Simulation summary

| crystal | case | method | remark | log10(k<sub>∞</sub>/cm³ molecule⁻¹ s⁻¹) at 100 °C | log10(k<sub>∞</sub>/cm³ molecule⁻¹ s⁻¹) at 200 °C | log10(k<sub>∞</sub>/cm³ molecule⁻¹ s⁻¹) at 300 °C | log10(k<sub>∞</sub>/cm³ molecule⁻¹ s⁻¹) at 400 °C |
|---|---|---|---|---|---|---|---|
| gas-phase abstraction Ir(acac)(cod) + OH → Ir(cyclo[CH2CH2CHCHCH2CHCHCH])(acac) + H2O | acac: acetylacetonate, cod: 1,5-cyclooctadiene | transition-state theory with Eckart tunneling on r2SCAN-D4//ωB97X-D3(BJ) | not checked against measurements; overstated, as the saddle lies below the reactants | -9.3 | -9.3 | -9.5 | -9.8 |
| the gas-phase silylation WOCl4 + SiH2Cl2 → WO(SiHCl2)Cl3 + HCl | - | transition-state theory with Eckart tunneling on CCSD(T)//ωB97X-D3(BJ) (ωB97X-V for some structures) | not checked against measurements; its basis overbinds saddles with such heavy atoms, so the barrier is probably too low | -34.2 | -30.0 | -27.3 | -25.3 |